Calculations on the (100) surface of GaAl2N3 (space group I-4m2) (7.8 Å film) with SevenNet-l3i5 (machine-learned potential) yield a surface energy of 2.1 J/m².

With PET-OMat-S (machine-learned potential), we obtain for Ag4GeHg2S2SiTe6 (space group No. 8) a volume of 31 Å³ per atom.

With HSEsol, we obtain for the (010) double perovskite In2MnNiO6 surface (5.3 Å thin film) an electron affinity of 4.7 eV.

With DFT (PBEsol), we obtain for Cl2LiO4Sb3 (space group No. 38) an energy of formation of -1.4 eV per atom.

With HSE06 hybrid DFT, we obtain for Al6AuHf2Ni2Pt3Zr4 (space group No. 8) a calculated band gap of 0.0 eV.

With r2SCAN meta-GGA, we obtain for gallium substituting for aluminum (Ga_Al) (next to 5 Al and 6 Cu) in eta2-AlCu (substituted fraction x = 1/15) a lattice constant a of 11.98 Å, a lattice constant b of 4.068 Å, a lattice constant c of 6.852 Å, a mean distance from the doped site to its 11 nearest neighbours of 2.724 Å and a change in volume per atom of 0.071 %.

With r2SCAN meta-GGA, we obtain for Ta3Mo (space group Pmma) a volume of 17 Å³ per atom.

Calculations on a neutral gold-on-scandium antisite (Au_Sc) in Au2RhSc (space group No. 123) (32-atom supercell, referenced to the pure elements) with HSE06 hybrid DFT (remark: doubtful: it includes the strain energy of another functional's geometry) yield a defect formation energy of 3.3 eV.

With HSE06 hybrid DFT, we obtain for mercury substituting for indium (Hg_In) in InIrY2 (space group No. 123) (substituted fraction x = 1/8) a density of states within about 0.4 eV of the Fermi level of 0.452 states/eV per atom.

Calculations on SSc4Se3 (space group No. 65) with r2SCAN meta-GGA yield a lattice constant a of 7.665 Å, a lattice constant b of 10.82 Å and a lattice constant c of 3.806 Å.

Calculations on bromine substituting for tellurium (Br_Te) (4-fold site) in Sc3Te4 (space group No. 55) (substituted fraction x = 1/16) with BLYP yield a density of states within about 0.4 eV of the Fermi level of 0.530 states/eV per atom.

With SevenNet-l3i5 (machine-learned potential), we obtain for the neutral tellurium self-interstitial (Te_i) in CdHg4Mg2Te7 (space group No. 8) (42-atom supercell, referenced to the pure elements) a defect formation energy of 1.1 eV.

Calculations on Sb substituting for Ti in Li2Ag2TiS4 (space group I-42m) (1 in 4) with HSE06 hybrid DFT yield a calculated widest gap near the Fermi level of 1.031 eV, a calculated gap between filled and empty levels of 0.873 eV, a net spin moment of the cell of 1 μB and a largest spin moment on one atom of 0.151 μB.

Calculations on silicon substituting for bismuth (Si_Bi) in dreyerite (bismuth vanadium tetraoxide) (substituted fraction x = 1/6) with r2SCAN meta-GGA yield a substitution energy of -0.7 eV.

With rMS-RPBEl, we obtain for hafnium substituting for zirconium (Hf_Zr) (site 1 of 2) in MoRu2Si3Zr3 (space group No. 8) (substituted fraction x = 1/9) (remark: doubtful: it includes the strain energy of another functional's geometry) a substitution energy of 0.0 eV.

With r2SCAN+rVV10, we obtain for Pb2CdO2Cl2 (space group C2/m) a mean spacing of the layers of 6.391 Å.